DFT results

| Crystal | Symmetry | Case | Functional | Remark | Surface energy [J/m2] |
|---|---|---|---|---|---|
| AgTi | #129 | (110) slab, 6.0 Å film | LDA | - | 1.97 |
| Mg2HgSeTe2 | #44 | (100) slab, 9.0 Å film | PBEsol+D3 | doubtful: it includes the strain energy of another functional's geometry | 0.47 |